Computed values

WAl8 in I4/mmm by SG4 → volume 15.7 Å³/atom